Computed values

Formula, Symmetry, Functional, E_f [eV/atom]
RbInSn2Se6, P63/mcm, r²SCAN+rVV10, -0.7
Hf₅Nb₂Te₄, I4mm, r²SCAN+rVV10, -0.6
MnFeB, P4/mbm, r2SCAN meta-GGA, -0.2
LiTcO₄ (lithium pertechnetate), F4̄3m, DFT (PBE), -1.7
TiCoH4, Cmcm, r2SCAN meta-GGA, -0.1
BaBiRuO₅, C2/c, r2SCAN meta-GGA, -1.6
La₃Ga₄Cl, I4/mcm, r2SCAN meta-GGA, -1.2
ZnBe₂O₃, Imm2, r²SCANh, -2.5
Mg₃SiTe, P4/nmm, r2SCAN meta-GGA, -0.5
Ca₂FeCrO₄, I4/mmm, r2SCAN meta-GGA, -2.4
LiLuGe₂O₆, P3̄1c, r2SCAN meta-GGA, -2.4
Bi₂OS₂, P4/nmm, r²SCAN+D4, -0.8